{"formula": "CaLa2O4", "sg": "Fd-3m, No. 227", "xc": "r²SCAN shifted to the HSE06 gap", "zero-frequency electronic refractive index": 1.87, "electronic part of the relative permittivity (εel)": 3.51, "index of refraction n for 589 nm light": 1.91, "Abbe coefficient": 36, "absorption threshold for vertical transitions at α = 1 μm⁻¹ [eV]": 5.47, "theoretical E_onset − Eg [eV]": 0.20}
{"formula": "Ag2TeBr6", "sg": "R-3", "xc": "r²SCAN+rVV10 shifted to the HSE06 gap", "zero-frequency electronic refractive index": 2.43, "electronic part of the relative permittivity (εel)": 5.89, "index of refraction n for 589 nm light": 2.68, "optical anisotropy Δn in the long-wavelength limit": 0.063, "double refraction for 589 nm light": 0.099, "Abbe coefficient": 5.8}
{"formula": "cobalt(II) metaphosphate", "sg": "C2/c, No. 15", "xc": "r²SCAN+U shifted to the HSE06 gap", "zero-frequency electronic refractive index": 1.66, "electronic part of the relative permittivity (εel)": 2.76, "index of refraction n for 589 nm light": 1.67, "optical anisotropy Δn in the long-wavelength limit": 0.042, "double refraction for 589 nm light": 0.044, "Abbe coefficient": 69}
{"formula": "La6MgGe2Se14", "sg": "P3", "xc": "r²SCAN+rVV10 shifted to the HSE06 gap", "zero-frequency electronic refractive index": 2.70, "electronic part of the relative permittivity (εel)": 7.31, "index of refraction n for 589 nm light": 2.95, "optical anisotropy Δn in the long-wavelength limit": 0.013, "double refraction for 589 nm light": 0.024, "absorption threshold for vertical transitions at α = 1 μm⁻¹ [eV]": 2.68}